Task: estimate the r2SCAN+D3 result for Eu$_{3}$Sb$_{4}$S$_{9}$ (Pnma).
Answer: local spin moment on Eu 6.78 μB

Task: estimate the PBE+D3 result for tetragonal KN$_{3}$.
Answer: theoretical direct gap E$_{g}$^dir 4.21 eV

Q: What does BEEF-vdW give for Gd(NO$_{3}$)(OH)$_{2}$ (P2$_{1}$)?
A: The theoretical energy gap is 2.89 eV.

Q: What does r2SCAN0 give for DyNiSb (F$\bar{4}$3m) (remark: 4f levels left out)?
A: The theoretical direct gap E$_{g}$^dir is 2.20 eV.